We ran scalar-relativistic r²SCAN on an isolated neutral Ca–Fe atom pair (lowest-lying state found, unrestricted orbitals) and found that its expectation value of the total spin-squared operator S² at r = 1.1 Å is 0.00, its expectation value of the total spin-squared operator S² at r = 1.2 Å is 0.00, its expectation value of the total spin-squared operator S² at r = 1.3 Å is 0.00, its expectation value of the total spin-squared operator S² at r = 1.4 Å is 2.01, its expectation value of the total spin-squared operator S² at r = 1.5 Å is 2.03 and its expectation value of the total spin-squared operator S² at r = 1.6 Å is 2.05. We ran LAK on LuTe3 (#63) (r²SCAN geometry, a < c < b setting) (remark: without dispersion, so weakly bound layers or chains may lie too far apart) and found that its Sharvin conductance per unit area through the (111) plane is 0.409 ×10¹⁵ S/m².